Simulation summary

compound, space group, system, theory, remark, surface formation energy [J m-2]
Zn4S2SeTe, #8, "(010) surface, t_film = 6.1 Å", PET-MAD-S 1.6+D3(BJ) (machine-learned potential), -, 0.59
MgAg2Al, #225, "(110) surface, t_film = 6.9 Å", PET-MAD-S 1.6 (machine-learned potential), -, 0.94
GaSe, #194, "(11-20) surface, t_film = 9.6 Å", r2SCAN, doubtful: it includes the strain energy of another functional's geometry, 0.40
α-KHF2, -, "(100) surface, t_film = 10.9 Å", LDA, -, 0.35
Sn2SiC, #160, "(11-20) surface, t_film = 7.7 Å", r2SCAN, -, 0.70
TaNbP2, Pmm2, "(110) surface, 3.5 Å film", PBEsol, -, 2.47
PtAu, R-3m, "(10-10) surface, 4.1 Å film", PBEsol, -, 1.63
PdPtGe2, Pmn21, "(100) surface, 3.6 Å film", PBE, doubtful: it includes the strain energy of another functional's geometry, 0.71
hexagonal close-packed Os, -, "(10-10) surface, t_film = 9.4 Å", PET-OMat-S (machine-learned potential), -, 3.27
In2Si2O7, #12, "(110) surface, t_film = 15.6 Å", SevenNet-0 (machine-learned potential), -, 0.74
C40 CrSi2, -, "(0001) surface, t_film = 6.4 Å", PBEsol, doubtful: it includes the strain energy of another functional's geometry, 2.18
galena (PbS), #225, "(001) surface, t_film = 14.7 Å", r2SCAN, doubtful: it includes the strain energy of another functional's geometry, 0.24
orthorhombic WP, -, "(001) surface, t_film = 6.2 Å", vdW-DF-cx, doubtful: it includes the strain energy of another functional's geometry, 2.69
AlB2N2P, #44, "(100) surface, t_film = 8.0 Å", PBEsol, -, 0.75
HgZnSeTe, #160, "(11-20) surface, t_film = 6.6 Å", CHGNet 0.3.0 (machine-learned potential), -, 0.08
2H-CuAlO2, #194, "(11-20) surface, t_film = 4.3 Å", SevenNet-l3i5 (machine-learned potential), -, 1.33
GaSn, #194, "(10-10) surface, t_film = 15.3 Å", LDA, doubtful: it includes the strain energy of another functional's geometry, 0.58
B11 TiCu, -, "(100) surface, t_film = 7.8 Å", PBE, -, 2.02
CoPd, #187, "(11-20) surface, t_film = 6.6 Å", MACE-MPA-0 (machine-learned potential), -, 1.62
Si5C2Ge3, #119, "(100) surface, t_film = 5.4 Å", MACE-MPA-0 (machine-learned potential), -, 0.97
W3Mo2, C2/m, "(110) surface, 8.4 Å film", PET-OMAD-S (machine-learned potential), -, 3.45
TiW2CN2, #187, "(11-20) surface, t_film = 4.3 Å", PET-MAD-S 1.6 (machine-learned potential), -, 3.46
Mg2AsCl, R3m, "(11-20) surface, 6.5 Å film", SevenNet-l3i5 (machine-learned potential), -, 0.29
BiAs, #160, "(11-20) surface, t_film = 12.6 Å", PBEsol, doubtful: this method may have relaxed the cell to another structure than the given one, 0.50
AlN, -, "(11-20) surface, t_film = 9.4 Å", PBEsol, -, 2.43
Sc3In, Pm-3m, "(111) surface, 10.3 Å film", PET-MAD-S 1.6 (machine-learned potential), -, 1.32
La2Ni2Ga3Al, #65, "(100) surface, t_film = 4.2 Å", MACE-MPA-0 (machine-learned potential), -, 1.07
HfTiSi2, Pmn21, "(100) surface, 7.4 Å film", LDA, doubtful: it includes the strain energy of another functional's geometry, 2.23
NaCl-type CdSe, -, "(001) surface, t_film = 14.3 Å", PBE, -, 0.22
Ag2Cu3Al5, #12, "(010) surface, t_film = 4.1 Å", revPBE+D3(BJ), doubtful: it includes the strain energy of another functional's geometry, 1.78
GaAl4Sb5, Imm2, "(010) surface, 10.9 Å film", LDA, doubtful: it includes the strain energy of another functional's geometry, 0.70
Al3NP2, P3m1, "(11-20) surface, 3.6 Å film", PBE+D3(BJ), doubtful: it includes the strain energy of another functional's geometry, 0.68